## Ti2Ga3B (space group Imm2)
DFT-r2SCAN results
mean bond length at the Ga site for 3-fold coordination: 2.235 Å

## Ga3AlAg4Zr4 (space group No. 44)
DFT-r2SCAN results
mean bond length at the Ga site for 3-fold coordination: 2.598 Å